First-principles data

transition-state theory on rev-vdW-DF2//r2SCAN+rVV10 gives the reaction O-H* + Hf(NMe2)4 → O-Hf(NMe2)3* + HNMe2 (Hf(NMe2)4 = tetrakis(dimethylamido)hafnium) at a full inhibitor layer of trimethoxy(phenyl)silane (bound by SiPh(OMe)3 + H* → SiC8H11O2* + CH4O; 2.1 per nm²), less one molecule per cell, on a-SiO2 with a surface OH coverage of 4.1 per nm² (1.45 nm² supercell, gas pressure 10 Pa) (remark: not checked against measurements; a higher saddle may lie on the way; an unconfirmed saddle; one patch of a glass that a learned potential made; the reference layer relaxed to a lower form; the slab has a lower form; with estimated vibrations) a log10(net TOF / s⁻¹) at 150 °C, without competing reactions of 2.3, a log10(net TOF / s⁻¹) at 250 °C, without competing reactions of 1.0 and a log10(net TOF / s⁻¹) at 350 °C, without competing reactions of 0.1.